Simulation summary

Pb7SeBr12 (R-3) by r²SCAN+rVV10 => Se-site Vzz 1.23 ×10²¹ V/m², electric field gradient asymmetry η at the selenium nucleus 0.00
La2Fe9Al (Cmmm) by r2SCAN => Drude plasma frequency 3.01 eV, Fermi velocity vF (rms) 2.53 ×10⁵ m/s, bulk resistivity × electron mean free path 17.7 ×10⁻¹⁶ Ω m², ωp,min 2.86 eV, Drude plasma energy (maximum over directions) 3.13 eV, ρ0λ along the best axis 15.3 ×10⁻¹⁶ Ω m²
Sc5RuIr4 (P4/mmm) by r2SCAN => Sc 3d partial density of states at the Fermi level per eV per Sc atom 0.14, Ru 4d partial density of states at the Fermi level per eV per Ru atom 0.19, Ir 5d partial density of states at the Fermi level per eV per Ir atom 0.11
RuPt4 (R-3m) by r2SCAN => Ru 4d partial density of states at the Fermi level per eV per Ru atom 1.62, Pt 5d partial density of states at the Fermi level per eV per Pt atom 1.23